Calculated properties

crystal; space group; method; remark; mixing energy relative to Co2Ni2Cu3 and Co2Ni2Ru3 in the R3m structure [meV atom⁻¹]
Co4Ni4Cu5Ru intermetallic; Pm; DFT-r2SCAN; doubtful; 26.70